Calculated properties

H₂S/h-BN (single molecule, free-standing monolayer, vacancy of one N and its three neighbours, 6 rim atoms replaced by O), bound by physisorption by r²SCAN+rVV10 -> perpendicular distance d of the centre of mass from the sheet's central plane 2.57 Å, lateral center-of-mass offset from the defect center 0.42 Å, angle between the line from the molecule's S to the mean of its H and the normal that points away from the sheet 177 degrees, Bader net charge Q_mol on the molecule 0.00 e, shortest interatomic distance between the molecule's hydrogen and the sheet's oxygen 2.32 Å, longest S-H bond length in the molecule 1.344 Å
one H2 molecule on free-standing graphene with a single C vacancy, bound by physisorption by r²SCAN+rVV10 (remark: the molecule can also react with the sheet) -> perpendicular distance d of the centre of mass from the sheet's central plane 3.05 Å, lateral center-of-mass offset from the defect center 0.14 Å, acute angle between the molecule's axis and the sheet's normal 14 degrees, Bader net charge Q_mol on the molecule 0.00 e, shortest interatomic distance between the molecule's hydrogen and the sheet's carbon 3.00 Å, H-H bond length in the molecule 0.744 Å
single H₂ molecule on pristine unsupported hexagonal BL SiO₂, in its well within the opening by r²SCAN+rVV10 -> perpendicular distance d of the centre of mass from the sheet's central plane 0.03 Å, acute angle between the molecule's axis and the sheet's normal 1 degrees, Bader net charge Q_mol on the molecule 0.00 e, shortest interatomic distance between the molecule's hydrogen and the sheet's oxygen 3.07 Å, shortest interatomic distance between the molecule's hydrogen and the sheet's silicon 3.26 Å, H-H bond length in the molecule 0.745 Å
one HF molecule on free-standing monolayer 1H-WSe2 with two Se vacancies, one in each face and as close as they can be, bound by physisorption by r²SCAN+rVV10 (remark: the molecule can also react with the sheet) -> perpendicular distance d of the centre of mass from the sheet's central plane 3.31 Å, lateral center-of-mass offset from the defect center 0.02 Å, angle between the line from the molecule's F to its H and the normal that points away from the sheet 179 degrees, Bader net charge Q_mol on the molecule -0.11 e, shortest interatomic distance between the molecule's hydrogen and the sheet's tungsten 2.90 Å, F-H bond length in the molecule 0.950 Å